DFT results

Task: estimate the MACE-MPA-0 (machine-learned potential) result for Mn₃Ag₂Zn₅ intermetallic (space group P4/mmm, #123) (remark: without LO-TO splitting).
Answer: highest optical phonon frequency at Γ 230 cm⁻¹

Q: What does PBEsol+U give for ZrSiO4 (space group F-43m)?
A: The computed lowest direct band-gap energy E_dir is 5.030 eV.